According to DFT-r2SCAN, rhombohedral WRu₃Si₄ (R3) (in the WRu₃Ge₄ lattice) has a density of states within about 0.2 eV of the Fermi energy of 0.605 states/eV per atom.